{"compound": "trigonal WCrSi3C5", "space_group": "P3m1", "method": "GAM", "remark": "doubtful: it includes the strain energy of another functional's geometry", "ΔHf [eV per atom]": 0.49}
{"compound": "SnGeC4", "space_group": "P-3m1", "method": "hybrid DFT (HSE06)", "remark": "doubtful: it includes the strain energy of another functional's geometry", "ΔHf [eV per atom]": 0.74}
{"compound": "MgAg2GeSe4", "space_group": "I-42m", "method": "rSCAN", "remark": "doubtful: it includes the strain energy of another functional's geometry", "ΔHf [eV per atom]": -0.53}
{"compound": "orthorhombic CoRh", "space_group": "Pnma", "method": "MACE-MPA-0 (machine-learned potential)", "ΔHf [eV per atom]": 0.05}
{"compound": "trigonal BaRuPtO6", "space_group": "P-31c", "method": "SevenNet-l3i5 (machine-learned potential)", "ΔHf [eV per atom]": -1.27}
{"compound": "trigonal InAl2N2As", "space_group": "P3m1", "method": "LAK", "remark": "doubtful: it includes the strain energy of another functional's geometry", "ΔHf [eV per atom]": -0.80}
{"compound": "monoclinic CuFeP2", "space_group": "P21/m", "method": "DFT-PBEsol", "ΔHf [eV per atom]": -0.36}
{"compound": "orthorhombic Fe5Ni6Al", "space_group": "Immm", "method": "BEEF-vdW", "remark": "doubtful: it includes the strain energy of another functional's geometry", "ΔHf [eV per atom]": -0.13}
{"compound": "monoclinic Au7In2Ga2", "space_group": "C2/m", "method": "hybrid DFT (HSE06)", "ΔHf [eV per atom]": -0.15}
{"compound": "Sc6SeTe8", "space_group": "P3m1", "method": "DFT (LDA)", "remark": "doubtful: it includes the strain energy of another functional's geometry", "ΔHf [eV per atom]": -1.26}
{"compound": "BaCF", "space_group": "C2/m", "method": "DFT (r2SCAN)", "ΔHf [eV per atom]": -2.19}
{"compound": "orthorhombic WNb", "space_group": "Cmme", "method": "vdW-DF-cx", "ΔHf [eV per atom]": -0.05}
{"compound": "rhombohedral Mn2Co5", "space_group": "R-3m", "method": "DFT-PBEsol", "ΔHf [eV per atom]": 0.03}
{"compound": "orthorhombic TaIr2Co", "space_group": "Ama2", "method": "DFT (r2SCAN)", "ΔHf [eV per atom]": -0.49}
{"compound": "InAl3BN5", "space_group": "Cm", "method": "DFT (r2SCAN)", "ΔHf [eV per atom]": -1.08}
{"compound": "tetragonal Au2HgGeS4", "space_group": "I-42m", "method": "DFT (r2SCAN)", "ΔHf [eV per atom]": -0.12}
{"compound": "In3Ga2BSb6", "space_group": "P3m1", "method": "DFT-PBEsol", "ΔHf [eV per atom]": 0.13}
{"compound": "rhombohedral Pb4ZnSeTe4", "space_group": "R3m", "method": "DFT-PBEsol", "ΔHf [eV per atom]": -0.21}
{"compound": "HfTiAg", "space_group": "P4/nmm", "method": "DFT-PBEsol", "ΔHf [eV per atom]": -0.01}
{"compound": "tetragonal Pt2CuZn", "space_group": "I4/mmm", "method": "DFT-PBEsol", "ΔHf [eV per atom]": -0.36}
{"compound": "hexagonal Ti2CSb", "space_group": "P63/mmc", "method": "DFT (r2SCAN)", "ΔHf [eV per atom]": -0.81}
{"compound": "trigonal GeSb4S7", "space_group": "P-3m1", "method": "r²SCAN+rVV10", "ΔHf [eV per atom]": -0.29}
{"compound": "hexagonal Mg3Y3CuSi2", "space_group": "P-62m", "method": "hybrid DFT (HSE06)", "remark": "doubtful: it includes the strain energy of another functional's geometry", "ΔHf [eV per atom]": -0.59}
{"compound": "cubic LiZrNiIn", "space_group": "P-43m", "method": "DFT (r2SCAN)", "ΔHf [eV per atom]": -0.27}